{"formula": "chlorinated monoclinic HfO2(-111), with 2.3 terminal Cl and 6.9 bridging Cl per nm²", "case": "recoil ejection of Cl from the surface, PKA: Cl with 2 Cl–Hf bonds to the surface, depth from topmost atom: 0.69 Å, direction: outward normal, cell: 1.31 nm², temperature: 0 K", "xc": "r2SCAN molecular dynamics", "remark": "not checked against measurements", "recoil ejection threshold [eV]": 6.22, "recoil threshold in units of the frozen-atom removal energy": 1.16}